{"formula": "substitutional fluorine impurity (F_O) in an amorphous oxide of In and Ga in the atomic ratio 1:5", "case": "at an O site originally bonded to Ga at 1.91 Å, Ga at 2.06 Å, Ga at 2.07 Å, In at 2.33 Å", "xc": "r²SCAN", "remark": "a learned potential made the glass; not checked against measurements; one site in one model; in a larger cell the conduction band may take its electrons", "(+1/-1) transition level below the conduction band [eV]": -0.86}
{"formula": "single O2 molecule in an interstitial position in amorphous 2:1 In-Zn oxide", "case": "at a site beside a void where it rests at charge 0 as a triplet O2 molecule, with O bonded to no metal, and O bonded to In at 2.56 Å", "xc": "r²SCAN", "remark": "a learned potential made the glass; not checked against measurements, and a related check on crystals missed; one site in one model; in a larger cell the conduction band may take its electrons", "(0/-1) acceptor level below the conduction band [eV]": -0.09, "(-1/-2) double acceptor level below the conduction band [eV]": 0.31}
{"formula": "interstitial O in amorphous In-Ga-Zn oxide (In:Ga:Zn = 1:1:2)", "case": "at a site where it rests at charge 0 as a peroxide ion, with O bonded to Ga at 1.97 Å, Ga at 2.05 Å, and O bonded to Ga at 1.92 Å, Zn at 1.95 Å", "xc": "DD-PBE0", "remark": "a learned potential made the glass; not checked against measurements, and a related check on crystals missed; one site in one model; includes a lasting rearrangement of the glass", "(0/-2) transition level below the conduction band [eV]": 1.15, "(0/-2) transition level above the valence band [eV]": 2.35}
{"formula": "low-density amorphous InGaZnO4 (5.24 g/cm³) with an O vacancy", "case": "mean over 3 sites with 2 In + 2 Zn around the O site", "xc": "HSE06", "remark": "a learned potential made the glass; not checked against measurements; the RPA puts such levels lower in energy", "(+2/0) transition level below the conduction band [eV]": 0.33, "CTL (+2/0) depth from the CBM, including any downhill hop at each charge [eV]": 0.02, "+2/0 transition level below the conduction band, with both charges kept at one site [eV]": 0.33}